Calculated properties

| Formula | Symmetry | Case | Functional | Remark | Result |
|---|---|---|---|---|---|
| β-silicon nitride | - | Se substituting for N (SeN), 3-coordinate N site, mean N–Si bond length 1.73 Å, spin-only moments 0 μB (charge +1) and 1 μB (charge 0), charge +1 in a higher-lying local minimum | HSE06 | one charge is never the lowest (negative U); such energies were too low in their lab check | optical ionization energy (vertical) for electron detrapping from charge 0 4.38 eV; vertical emission energy for radiative capture of a hole by the defect in charge state 0 1.38 eV |
| monoclinic HfO2 | P21/c | C on O's site, on the O site with 3 Hf neighbours at a mean 2.08 Å, net spin 0 μB at charge +6 and 1 μB at charge +5 | r2SCAN | it has rearranged away from the named sites; one charge is never the lowest (negative U); an unsure charge correction; the host also self-traps holes; such energies were too low in their lab check | vertical photoionization energy for hole emission from charge state +6 3.45 eV |
| m-zirconia | - | Os substituting for Zr (OsZr), overall spin moment 1 μB when the defect charge is -1, 0 μB when it is -2 | r2SCAN | such energies were too low in their lab check | optical ionization energy (vertical) for electron detrapping from charge -2 1.53 eV |
| beta-gallium oxide | C2/m | Ga interstitial (Ga_i), overall spin moment 1 μB when the defect charge is +2, 0 μB when it is +1 | HSE06 | one charge is never the lowest (negative U); such energies were too low in their lab check | optical ionization energy (vertical) for electron detrapping from charge +1 1.99 eV |